Simulation summary

2H-CuAlO$_2$, -0.8% biaxial strain parallel to (10$\bar{1}$0)
functional: GGA-PBEsol
energy relative to the unstrained structure: 2.336 meV/atom
average in-plane stress (tensile positive): -4.070 GPa